Simulation summary

vacant O site with 2 neighboring Hf exchanged for 2 La near the boundary between an amorphous HfO2 film and the underlying amorphous InGa3Zn2O8, 0.2 Å into the amorphous HfO2 from interface 1 | HISS (remark: one site in one model; shallow levels aren't counted; includes a wider rearrangement of the stack) | q for E_VBM ≤ EF ≤ E_CBM in a-InGa3Zn2O8: 0.00 e
a-Al2O3/a-InGa3Zn2O8 interface with a nearby oxygen vacancy, 2.0 Å into the amorphous Al2O3 from interface 1 | r2SCAN (remark: one site in one model; shallow levels aren't counted; includes a wider rearrangement of the stack; a lower structure may be missing) | q for E_VBM ≤ EF ≤ E_CBM in a-InGa3Zn2O8: 2 e